1. tetragonal MgCdZn2Te4 (P-42m): PBEsol (remark: doubtful) ε∞ (isotropic average) 8.045, isotropic average of the lattice thermal conductivity tensor at room temperature 6.274 W m-1 K-1, phonon thermal conductivity perpendicular to the c-axis at room temperature 6.391 W m-1 K-1, phonon thermal conductivity along the c-axis at room temperature 6.042 W m-1 K-1, average lattice thermal conductivity of the isotopically pure crystal at room temperature 6.434 W m-1 K-1, isotropically averaged refractive index n(λ → ∞) 2.836
2. NaLi3HfS4 (P-43m): r²SCAN+D3(BJ) ε∞ (isotropic average) 3.265, isotropically averaged refractive index n(λ → ∞) 1.807, refractive index difference ne − no 0.000
3. orthorhombic AlO (aluminium(II) oxide) (Imm2): r²SCAN+D3(BJ)-ATM ε∞ (isotropic average) 4.042, isotropically averaged refractive index n(λ → ∞) 2.010
4. orthorhombic MgCd2Se2Te (Imm2): r2SCAN ε∞ (isotropic average) 5.896, isotropically averaged refractive index n(λ → ∞) 2.428
5. ilmenite-type MgSnO3 (R-3): r2SCAN ε∞ (isotropic average) 3.566, isotropically averaged refractive index n(λ → ∞) 1.889
6. SrSnP2O8 (C2/m): r²SCAN+D3(BJ)-ATM ε∞ (isotropic average) 2.784, isotropically averaged refractive index n(λ → ∞) 1.668
7. monoclinic K2Tl3InI6 (C2): HLE16 ε∞ (isotropic average) 3.361, isotropically averaged refractive index n(λ → ∞) 1.833
8. monoclinic Y2Au2SO3 (Pm): r2SCAN ε∞ (isotropic average) 5.433, isotropically averaged refractive index n(λ → ∞) 2.331
9. triclinic KNaI2Cl4 (P-1): r2SCAN ε∞ (isotropic average) 3.059, isotropically averaged refractive index n(λ → ∞) 1.749
10. rhombohedral Rb3Sc2AlSb3H3 (R3): r²SCAN+D3(BJ)-ATM ε∞ (isotropic average) 5.838, isotropically averaged refractive index n(λ → ∞) 2.416
11. Ba2S3 (Cmc21): PBEsol ε∞ (isotropic average) 6.295, isotropically averaged refractive index n(λ → ∞) 2.509
12. rhombohedral RbLi2BiBr6 (R-3): PBEsol ε∞ (isotropic average) 3.365, isotropically averaged refractive index n(λ → ∞) 1.835, refractive index difference ne − no -0.255
13. Sc2Ti2O7 (C2/m): r2SCAN ε∞ (isotropic average) 4.280, isotropically averaged refractive index n(λ → ∞) 2.069
14. monoclinic MgIn2S2Te2 (C2): PBEsol (remark: doubtful) ε∞ (isotropic average) 7.537, isotropically averaged refractive index n(λ → ∞) 2.745
15. Sr2BiInS5 (Cmc21): PBEsol ε∞ (isotropic average) 7.591, isotropically averaged refractive index n(λ → ∞) 2.755
16. orthorhombic CdZn4Se4Te (Imm2): PBEsol (remark: doubtful) ε∞ (isotropic average) 8.060, isotropic average of the lattice thermal conductivity tensor at room temperature 5.593 W m-1 K-1, average lattice thermal conductivity of the isotopically pure crystal at room temperature 5.745 W m-1 K-1, isotropically averaged refractive index n(λ → ∞) 2.839